Computed values

Pd-Au-Cu compound Pd3AuCu in C2/c, monoclinic, (001) slab, 8.9-Å-thick slab
functional: r2SCAN
surface energy: 1.37 J/m^2

strontium calcium germanide SrCaGe in P4/nmm, tetragonal, (100) slab, 12.2-Å-thick slab
functional: PBEsol+D3(BJ)
remark: doubtful: it includes the strain energy of another functional's geometry
surface energy: 0.90 J/m^2

BaPtGe3 in I4mm, (100) surface, 4.6 Å film
functional: PET-OMAD-S (machine-learned potential)
surface energy: 0.74 J/m^2

potassium sodium niobium oxide K2NaNbO4 in I-4, tetragonal, (100) slab, 14.3-Å-thick slab
functional: SevenNet-l3i5 (machine-learned potential)
surface energy: 0.42 J/m^2